Simulation summary

| Formula | System | Theory | Remark | Segregation energy at the most stable site, relative to a substitutional site in bulk NiAl (negative = favorable segregation) [eV] |
|---|---|---|---|---|
| Si substituting for Ni at the Σ5 (310)[001] symmetric tilt grain boundary in CsCl-type NiAl | one solute atom per 0.78 nm² | r²SCAN | not checked against measurements; the solute relaxes over 1 Å off that site | -1.57 |